Relaxed structures from a DFT study of these cases:
- solid Hf(C15H39N4Si3)(Me) (C15H39N4Si3 has SMILES C[Si](C)(C)[N-]CCN(CC[N-][Si](C)(C)C)CC[N-][Si](C)(C)C); molecular crystal, hypothetical packing copied from the Zr analogue
- gaseous Hf(C15H39N4Si3)(Me) (C15H39N4Si3 has SMILES C[Si](C)(C)[N-]CCN(CC[N-][Si](C)(C)C)CC[N-][Si](C)(C)C); hypothetical packing copied from the Zr analogue

They can include metastable forms, forms that only their symmetry keeps from distorting, and reference structures, such as a clean host or a free molecule. Many lattices were held, and may come from another functional.

The crystal (HfSi3C16H42N4), relaxed in rev-vdW-DF2 with the lattice free:
{"group": "Pbca", "cell": {"a": 15.778, "b": 17.58, "c": 17.94}, "sites": [["C", "8c", 0.0043, 0.1474, 0.2266], ["C", "8c", 0.0072, 0.6792, 0.8537], ["C", "8c", 0.013, 0.1577, 0.4551], ["C", "8c", 0.0412, 0.5816, 0.4251], ["C", "8c", 0.0836, 0.1472, 0.8532], ["C", "8c", 0.1041, 0.011, 0.1654], ["C", "8c", 0.1117, 0.007, 0.4831], ["C", "8c", 0.134, 0.0401, 0.7253], ["C", "8c", 0.1736, 0.745, 0.673], ["C", "8c", 0.1789, 0.1273, 0.3756], ["C", "8c", 0.1884, 0.7173, 0.5399], ["C", "8c", 0.19, 0.1367, 0.0514], ["C", "8c", 0.2246, 0.6549, 0.0876], ["C", "8c", 0.2334, 0.6405, 0.5414], ["C", "8c", 0.2335, 0.5945, 0.8369], ["C", "8c", 0.2345, 0.7498, 0.2388], ["H", "8c", 0.0166, 0.6372, 0.0969], ["H", "8c", 0.0181, 0.6203, 0.873], ["H", "8c", 0.0188, 0.2201, 0.4505], ["H", "8c", 0.0191, 0.5607, 0.4797], ["H", "8c", 0.0192, 0.6019, 0.2364], ["H", "8c", 0.0244, 0.1649, 0.8255], ["H", "8c", 0.0248, 0.6804, 0.7939], ["H", "8c", 0.0304, 0.6448, 0.9987], ["H", "8c", 0.0495, 0.6848, 0.2867], ["H", "8c", 0.0511, 0.1808, 0.2585], ["H", "8c", 0.0544, 0.7151, 0.8831], ["H", "8c", 0.0604, 0.525, 0.6981], ["H", "8c", 0.069, 0.0981, 0.8893], ["H", "8c", 0.0707, 0.048, 0.7003], ["H", "8c", 0.0767, 0.5046, 0.035], ["H", "8c", 0.0775, 0.6342, 0.435], ["H", "8c", 0.0803, 0.5237, 0.9371], ["H", "8c", 0.085, 0.5388, 0.4015], ["H", "8c", 0.1039, 0.1943, 0.8897], ["H", "8c", 0.1181, 0.7171, 0.1796], ["H", "8c", 0.1184, 0.7118, 0.5419], ["H", "8c", 0.123, 0.5221, 0.6159], ["H", "8c", 0.1311, 0.5111, 0.2609], ["H", "8c", 0.1479, 0.0951, 0.3303], ["H", "8c", 0.15, 0.686, 0.6692], ["H", "8c", 0.1612, 0.0209, 0.1996], ["H", "8c", 0.1706, 0.6365, 0.0525], ["H", "8c", 0.1757, 0.5174, 0.9892], ["H", "8c", 0.178, 0.1879, 0.3598], ["H", "8c", 0.1788, 0.5829, 0.8004], ["H", "8c", 0.1791, 0.0284, 0.6797], ["H", "8c", 0.1855, 0.0745, 0.0425], ["H", "8c", 0.1872, 0.1626, 0.9951], ["H", "8c", 0.2002, 0.7343, 0.7903], ["H", "8c", 0.2054, 0.7468, 0.4877], ["H", "8c", 0.2112, 0.6054, 0.4941], ["H", "8c", 0.2131, 0.6372, 0.8782], ["H", "8c", 0.2149, 0.6092, 0.5925], ["H", "8c", 0.2206, 0.624, 0.141], ["H", "8c", 0.2457, 0.1899, 0.2463], ["H", "8c", 0.2457, 0.1088, 0.3775], ["H", "8c", 0.2478, 0.5417, 0.8678], ["Hf", "8c", 0.1277, 0.2196, 0.6256], ["N", "8c", 0.1217, 0.1663, 0.0993], ["N", "8c", 0.1745, 0.1543, 0.5398], ["N", "8c", 0.1917, 0.2009, 0.7244], ["N", "8c", 0.2201, 0.7374, 0.1035], ["Si", "8c", 0.0501, 0.1031, 0.1397], ["Si", "8c", 0.1201, 0.1122, 0.4659], ["Si", "8c", 0.1694, 0.1242, 0.7832]]}

A free molecule (16 C, 42 H, 1 Hf, 4 N and 3 Si atoms), relaxed in rev-vdW-DF2:
66
pbc="F F F"
H 0.211 -0.435 3.755
H -0.798 0.649 2.789
H -0.983 3.647 -0.26
H 0.253 2.736 -1.135
H 3.667 0.164 -0.925
H 2.865 -0.679 0.406
H 1.468 1.677 3.197
H 2.224 0.224 2.483
H 1.158 3.565 1.067
H -0.193 2.742 1.898
H 3.343 1.715 1.034
H 2.44 2.245 -0.414
H -1.281 -2.867 4.017
H -0.86 -4.474 3.383
H -2.008 -3.436 2.497
H 1.831 -2.147 4.085
H 2.778 -2.396 2.597
H 2.098 -3.788 3.47
H -0.285 -3.855 -0.021
H 1.075 -4.632 0.819
H 1.35 -3.156 -0.131
H -2.762 3.916 1.297
H -2.814 2.535 2.421
H -4.302 3.102 1.631
H -3.803 -0.625 -0.3
H -4.725 0.251 0.941
H -3.134 -0.43 1.34
H -3.392 3.363 -1.786
H -4.898 2.554 -1.296
H -3.716 1.698 -2.321
H 2.219 2.407 -3.08
H 2.931 1.533 -4.456
H 3.748 1.514 -2.883
H -0.548 0.868 -3.279
H -0.486 -0.852 -3.739
H 0.221 0.383 -4.804
H 3.666 -1.67 -3.126
H 2.829 -1.494 -4.686
H 2.104 -2.481 -3.39
H -2.231 -1.288 -2.056
H -2.145 -2.407 -0.683
H -0.922 -2.48 -1.964
N -0.027 -1.011 1.691
N -1.246 1.506 -0.242
N 1.554 -0.168 -1.199
C 0.104 0.007 2.745
C -0.396 2.707 -0.238
C 2.722 0.118 -0.35
C 1.333 0.871 2.446
C 0.473 2.693 1.023
C 2.503 1.459 0.356
C -1.081 -3.434 3.093
C 1.9 -2.747 3.164
C 0.636 -3.657 0.545
C -3.223 2.932 1.478
C -3.712 0.072 0.545
C -3.822 2.396 -1.475
C 2.759 1.49 -3.367
C 0.079 0.091 -3.75
C 2.675 -1.561 -3.597
C -1.529 -1.783 -1.358
N 1.22 1.422 1.083
Si 0.332 -2.665 2.114
Si -2.952 1.722 0.052
Si 1.764 -0.055 -2.927
Hf -0.255 -0.298 -0.227
